DFT results

Sn4AuSr in Cmcm, No. 63; r2SCAN meta-GGA; Vzz at the Au nucleus 3.83 ×10²¹ V/m²; quadrupole asymmetry parameter for gold 0.56
AuFeSrP in P4/nmm, No. 129; r2SCAN meta-GGA; Vzz at the Au nucleus 42.7 ×10²¹ V/m²; quadrupole asymmetry parameter for gold 0.07; Au NQCC (absolute value) 565 MHz; highest zero-field quadrupole resonance frequency of the Au nuclei 283 MHz; quadrupole asymmetry parameter for phosphorus 0.18
Hg4Ra in I4/mmm, No. 139; r2SCAN meta-GGA; Vzz at the Hg nucleus 13.0 ×10²¹ V/m²; quadrupole asymmetry parameter for mercury 0.60; Hg NQCC (absolute value) 122 MHz; highest zero-field quadrupole resonance frequency of the Hg nuclei 64.6 MHz
ZnAuTa2 in P4mm, No. 99; r2SCAN meta-GGA; Vzz at the Au nucleus -6.69 ×10²¹ V/m²; quadrupole asymmetry parameter for gold 0.00; Au NQCC (absolute value) 88.5 MHz; highest zero-field quadrupole resonance frequency of the Au nuclei 44.3 MHz
RhSr5 in Pnma, No. 62; r2SCAN meta-GGA; Vzz at the Rh nucleus -2.11 ×10²¹ V/m²; quadrupole asymmetry parameter for rhodium 0.71
HgInPSe in R3m; r2SCAN+rVV10; Vzz at the Hg nucleus -23.3 ×10²¹ V/m²; quadrupole asymmetry parameter for mercury 0.00; Hg NQCC (absolute value) 218 MHz; highest zero-field quadrupole resonance frequency of the Hg nuclei 109 MHz
Ga12Pt6Ca in R-3m, No. 166; r2SCAN meta-GGA; Vzz at the Pt nucleus -5.01 ×10²¹ V/m²; quadrupole asymmetry parameter for platinum 0.43
HgCo2Gd2 in Cmmm, No. 65; r2SCAN meta-GGA; Vzz at the Hg nucleus -27.0 ×10²¹ V/m²; quadrupole asymmetry parameter for mercury 0.09; Hg NQCC (absolute value) 253 MHz; highest zero-field quadrupole resonance frequency of the Hg nuclei 127 MHz